| formula | space group | system | method | remark | surface formation energy [J/m^2] |
|---|---|---|---|---|---|
| Cr1 Li2 Na1 O4(100) slab | I-42m, #121 | 7.5 Å slab | PBEsol | - | 0.68 |
| C3 Hf1 Ta1 V1(100) slab | I4mm, #107 | 7.8 Å slab | HISS+SOC | doubtful: it includes the strain energy of another functional's geometry | 3.32 |
| Ge1 O6 Ti2(001) slab | P4<sub>2</sub>/mnm, #136 | 17.6 Å slab | LDA+U | doubtful: it includes the strain energy of another functional's geometry | 2.41 |
| As1 Ba1 Ca1 Cd1 P1(100) slab | Cmc2<sub>1</sub>, #36 | 8.7 Å slab | HSE12s | doubtful: it includes the strain energy of another functional's geometry | 0.86 |
| As1 Hf1 P1 Zr1(11-20) slab | R3m, #160 | 3.7 Å slab | PET-OMat-S (machine-learned potential) | - | 1.39 |
| Hf1 Mg1 Sc1(100) slab | P4/nmm, #129 | 9.5 Å slab | BEEF-vdW | doubtful: it includes the strain energy of another functional's geometry | 1.42 |
| CsTlTeSe2 | C2/m | (010) surface, 5.4 Å film | PBEsol+D3(BJ) | doubtful: it includes the strain energy of another functional's geometry | 0.37 |
| C2 V3(010) slab | Cmcm, #63 | 13.9 Å slab | r2SCAN | - | 3.94 |